Simulation summary

B2 ScRu by PBEsol + Boltzmann transport (remark: the same calculation in r2SCAN missed its lab check) → phonon-limited electron mean free path at 295 K, calculated as ρλ divided by the phonon-limited resistivity 7.56 nm, current-weighted average mean free path of electrons at 295 K 9.18 nm
B2 ScAg (Pm-3m) by r²SCAN+SOC + Boltzmann transport (remark: the same calculation in r2SCAN missed its lab check) → phonon-limited electron mean free path at 295 K, calculated as ρλ divided by the phonon-limited resistivity 4.93 nm, current-weighted average mean free path of electrons at 295 K 5.06 nm
Cu-Hf-In compound Cu₂HfIn (Fm3̄m) by RPBE + Boltzmann transport (remark: the same calculation in r2SCAN missed its lab check) → phonon-limited electron mean free path at 295 K, calculated as ρλ divided by the phonon-limited resistivity 9.38 nm, current-weighted average mean free path of electrons at 295 K 9.54 nm
half-Heusler MgCuSn by r²SCAN + Boltzmann transport (remark: this method missed its lab check) → phonon-limited electron mean free path at 295 K, calculated as ρλ divided by the phonon-limited resistivity 18.6 nm, current-weighted average mean free path of electrons at 295 K 19.4 nm
L12 Zr₃Al by PBEsol + Boltzmann transport (remark: the same calculation in r2SCAN missed its lab check) → phonon-limited electron mean free path at 295 K, calculated as ρλ divided by the phonon-limited resistivity 4.62 nm, current-weighted average mean free path of electrons at 295 K 4.96 nm
L12 Cu₃Au by PBEsol + Boltzmann transport (remark: the same calculation in r2SCAN missed its lab check) → phonon-limited electron mean free path at 295 K, calculated as ρλ divided by the phonon-limited resistivity 30.4 nm, current-weighted average mean free path of electrons at 295 K 32.5 nm
Pd-In compound Pd₃In (Pm3̄m) by RPBE + Boltzmann transport (remark: the same calculation in r2SCAN missed its lab check) → phonon-limited electron mean free path at 295 K, calculated as ρλ divided by the phonon-limited resistivity 8.55 nm, current-weighted average mean free path of electrons at 295 K 11.1 nm
Li-Pt-Ga compound Li₂PtGa (F4̄3m) by PBEsol + Boltzmann transport (remark: the same calculation in r2SCAN missed its lab check) → phonon-limited electron mean free path at 295 K, calculated as ρλ divided by the phonon-limited resistivity 10.3 nm, current-weighted average mean free path of electrons at 295 K 11.1 nm
CaPd₂P₂ (calcium palladium phosphide) (I4/mmm) by RPBE + Boltzmann transport (remark: the same calculation in r2SCAN missed its lab check) → EMFP at 295 K, ∥ a (ρλ product / phonon-limited resistivity) 5.04 nm, c-axis electron mean free path at 295 K, ρλ/ρph 7.76 nm, current-weighted average electronic mean free path in the a direction at 295 K 6.02 nm, current-weighted average electronic mean free path in the c direction at 295 K 8.22 nm
Re3N (P-6m2) by r²SCAN+SOC + Boltzmann transport (remark: the same calculation in r2SCAN missed its lab check) → EMFP at 295 K, ∥ a (ρλ product / phonon-limited resistivity) 5.91 nm, c-axis electron mean free path at 295 K, ρλ/ρph 5.39 nm, current-weighted average electronic mean free path in the a direction at 295 K 6.54 nm, current-weighted average electronic mean free path in the c direction at 295 K 5.69 nm
Ni5Al3 (Cmmm), with the a axis shorter than b by PBEsol + Boltzmann transport (remark: the same calculation in r2SCAN missed its lab check) → EMFP at 295 K, ∥ a (ρλ product / phonon-limited resistivity) 9.56 nm, λb at 295 K, electron mean free path from (ρλ)_b/ρph,b 9.49 nm, c-axis electron mean free path at 295 K, ρλ/ρph 9.65 nm, current-weighted average electronic mean free path in the a direction at 295 K 10.8 nm, current-weighted electron MFP along b at 295 K 10.5 nm, current-weighted average electronic mean free path in the c direction at 295 K 10.5 nm
D022 Al3Hf (I4/mmm), D022 structure by RPBE + Boltzmann transport (remark: the same calculation in r2SCAN missed its lab check) → EMFP at 295 K, ∥ a (ρλ product / phonon-limited resistivity) 14.7 nm, c-axis electron mean free path at 295 K, ρλ/ρph 14.7 nm, current-weighted average electronic mean free path in the a direction at 295 K 15.8 nm, current-weighted average electronic mean free path in the c direction at 295 K 15.3 nm
L12 ScIr₃ by r²SCAN + Boltzmann transport (remark: this method missed its lab check; the mean free path is too short for Boltzmann transport to be reliable) → phonon-limited electron mean free path at 295 K, calculated as ρλ divided by the phonon-limited resistivity 2.95 nm, current-weighted average mean free path of electrons at 295 K 3.74 nm
Rh₂As (rhodium arsenide) (Fm3̄m) by r²SCAN+SOC + Boltzmann transport (remark: the same calculation in r2SCAN missed its lab check) → phonon-limited electron mean free path at 295 K, calculated as ρλ divided by the phonon-limited resistivity 22.7 nm, current-weighted average mean free path of electrons at 295 K 23.1 nm
D022 NbPd₃ by PBEsol + Boltzmann transport (remark: the same calculation in r2SCAN missed its lab check) → EMFP at 295 K, ∥ a (ρλ product / phonon-limited resistivity) 10.8 nm, c-axis electron mean free path at 295 K, ρλ/ρph 10.2 nm, current-weighted average electronic mean free path in the a direction at 295 K 12.4 nm, current-weighted average electronic mean free path in the c direction at 295 K 12.3 nm
L12 LuGa₃ by PBEsol + Boltzmann transport (remark: the same calculation in r2SCAN missed its lab check) → phonon-limited electron mean free path at 295 K, calculated as ρλ divided by the phonon-limited resistivity 7.78 nm, current-weighted average mean free path of electrons at 295 K 8.59 nm
ε-Cu₃Sn (Pmmn), a < b setting by RPBE + Boltzmann transport (remark: the same calculation in r2SCAN missed its lab check) → EMFP at 295 K, ∥ a (ρλ product / phonon-limited resistivity) 15.3 nm, λb at 295 K, electron mean free path from (ρλ)_b/ρph,b 13.6 nm, c-axis electron mean free path at 295 K, ρλ/ρph 13.4 nm, current-weighted average electronic mean free path in the a direction at 295 K 16.0 nm, current-weighted electron MFP along b at 295 K 14.1 nm, current-weighted average electronic mean free path in the c direction at 295 K 14.1 nm
Li-Pd-Ga compound Li₂PdGa (F4̄3m) by r²SCAN + Boltzmann transport (remark: this method missed its lab check) → phonon-limited electron mean free path at 295 K, calculated as ρλ divided by the phonon-limited resistivity 9.54 nm, current-weighted average mean free path of electrons at 295 K 10.1 nm
CrB-type ZrAl (Cmcm) by r²SCAN + Boltzmann transport (remark: this method missed its lab check) → EMFP at 295 K, ∥ a (ρλ product / phonon-limited resistivity) 4.04 nm, λb at 295 K, electron mean free path from (ρλ)_b/ρph,b 4.79 nm, c-axis electron mean free path at 295 K, ρλ/ρph 5.26 nm, current-weighted average electronic mean free path in the a direction at 295 K 4.78 nm, current-weighted electron MFP along b at 295 K 4.85 nm, current-weighted average electronic mean free path in the c direction at 295 K 5.55 nm
CrB-type YSi by PBEsol + Boltzmann transport (remark: the same calculation in r2SCAN missed its lab check) → EMFP at 295 K, ∥ a (ρλ product / phonon-limited resistivity) 8.20 nm, λb at 295 K, electron mean free path from (ρλ)_b/ρph,b 8.91 nm, c-axis electron mean free path at 295 K, ρλ/ρph 7.09 nm, current-weighted average electronic mean free path in the a direction at 295 K 8.34 nm, current-weighted electron MFP along b at 295 K 9.24 nm, current-weighted average electronic mean free path in the c direction at 295 K 7.82 nm
β1-PdZn by RPBE + Boltzmann transport (remark: the same calculation in r2SCAN missed its lab check) → EMFP at 295 K, ∥ a (ρλ product / phonon-limited resistivity) 27.9 nm, c-axis electron mean free path at 295 K, ρλ/ρph 27.3 nm, current-weighted average electronic mean free path in the a direction at 295 K 30.5 nm, current-weighted average electronic mean free path in the c direction at 295 K 29.2 nm
NiB (nickel boride) (Cmcm) by r²SCAN + Boltzmann transport (remark: this method missed its lab check) → EMFP at 295 K, ∥ a (ρλ product / phonon-limited resistivity) 12.3 nm, λb at 295 K, electron mean free path from (ρλ)_b/ρph,b 11.6 nm, c-axis electron mean free path at 295 K, ρλ/ρph 10.6 nm, current-weighted average electronic mean free path in the a direction at 295 K 13.4 nm, current-weighted electron MFP along b at 295 K 12.2 nm, current-weighted average electronic mean free path in the c direction at 295 K 11.8 nm
MgCu4In (F-43m) by RPBE + Boltzmann transport (remark: the same calculation in r2SCAN missed its lab check) → phonon-limited electron mean free path at 295 K, calculated as ρλ divided by the phonon-limited resistivity 8.79 nm, current-weighted average mean free path of electrons at 295 K 9.79 nm
fcc Ir (Fm-3m) by r²SCAN + Boltzmann transport → phonon-limited electron mean free path at 295 K, calculated as ρλ divided by the phonon-limited resistivity 8.01 nm, current-weighted average mean free path of electrons at 295 K 8.63 nm